[DFT-r2SCAN] Sr-Pd-Al compound SrPd2Al2 (space group I4/mmm, no. 139), (105) facet: work function = 3.25 eV
[DFT-r2SCAN] Ba-Al compound BaAl3 (space group Cmcm, no. 63), (100) facet: work function = 3.11 eV
[r2SCAN+rVV10] OsPS (space group P21/c), (100) surface: work function = 5.03 eV
[DFT-r2SCAN] Ti-V-Mo compound TiV2Mo6 (space group P-31m, no. 162), (20-21) facet: work function = 4.02 eV